First-principles data

[RPBE] Zn grain boundary diffusion along the Σ9 (221)[1-10] symmetric tilt boundary in fcc Cu (remark: the same calculation in r2SCAN missed its lab check): Em of the substitutional Zn–Cu vacancy pair along [1-10] = 0.39 eV, Em of the substitutional Zn–Cu vacancy pair along [11-4] = 0.42 eV, zinc interstitial or interstitialcy migration barrier in the [1-10] direction = 0.31 eV, zinc interstitial or interstitialcy migration barrier in the [11-4] direction = 0.44 eV